Calculated properties

Task: estimate the r2SCAN+rVV10 result for a surface Mo atom (bonded to 2 O and 10 Mo, and to O of the adsorbate; 1.1 Å below the adsorbate-free surface's top heavy atom) beside reacted dicobalt hexacarbonyl tert-butylacetylene (rearranged) on Mo(110) with one threefold-site O atom per two top-layer Mo atoms (2×1 periodicity) (adsorbate coverage of 0.55 per nm²) (remark: other products may be lower).
Answer: minimum Mo–O bond length 2.04 Å, largest bonded Mo–O distance 2.08 Å, minimum Mo–Mo bond length 2.62 Å, longest Mo–Mo bond length 3.19 Å and surface–adsorbate Mo–O bond length 2.25 Å